Calculated properties

With r²SCAN+rVV10, averaged at 300 K, we obtain for KAg2PS4 (I-42m) an average effective mass of holes of 0.55 m₀.
With r²SCAN+rVV10, averaged at 300 K, we obtain for Pt2GeSiSe2 (R3) an average effective mass of holes of 0.36 m₀.